DFT results

PdYGe$_{2}$ [C2/m], Au at the Pd position (Au$_{Pd}$), 1 out of 8 by HSE06 (remark: doubtful: the cells may differ in a second way, such as a distortion that only some of them made, so their differences needn't come from the stated change) -> N(E) within ~0.4 eV of E$_{F}$ 0.268 states/eV per atom
NbTa$_{2}$CN$_{2}$ [Cm] by r2SCAN -> N(E) within ~0.4 eV of E$_{F}$ 0.407 states/eV per atom
Ti$_{3}$HfN [Pmn2$_{1}$] by r2SCAN-L -> N(E) within ~0.4 eV of E$_{F}$ 0.794 states/eV per atom
Ga4NP2Sb [Pmm2] by optPBE-vdW -> N(E) within ~0.4 eV of E$_{F}$ 0.150 states/eV per atom